compound	case	functional	remark	result
solution-phase equilibrium [VO(OH)(H2O)4]⁺ ⇄ [VO(OH)2(H2O)2] + H⁺ + H2O (solvent: water)	-	ωB97M-V/SMD//B3LYP-D4 with no outer waters and a literature proton hydration energy	this method missed its lab check; the method's mean absolute error on like measurements is 4.1 log units	pKa at 25 °C 0.5; standard Gibbs energy of reaction at 25 °C 2.9 kJ/mol
surface reaction HCl(ads) → Cl(ads) + H(ads) on Al-terminated Al3Ta(110)	-	rev-vdW-DF2	-	Cl-H distance in the transition state (breaking bond) 1.48 Å; magnitude of the transition state's imaginary frequency (rigid slab) 445 cm-1; net Bader charge on the adsorbate in the transition state -0.39 e; zero-point correction to the forward barrier -0.09 eV
(101) face of alpha-cristobalite SiO2 carrying 4.9 hydroxyls per square nanometre as single silanols	C atom (in a molecule with no bond to the surface; bonded to 4 C) of intact adsorbed tBuCOOH, at a coverage of 0.61/nm²	r²SCAN+rVV10	-	shortest bond length C-C 1.52 Å; longest bond length C-C 1.54 Å; height above the adsorbate-free surface's top heavy atom 2.6 Å
Si(110) covered by a monolayer of hydrogen (one atom bound to each uppermost Si)	SiH3Cl adsorbed, 1.25 nm² supercell, gas pressure 10 Pa	transition-state theory on HSE06-D3(BJ)//r²SCAN+rVV10	not checked against measurements	log10 of the equilibrium fractional coverage by the intact molecule, ignoring reactions (250 °C) -8.5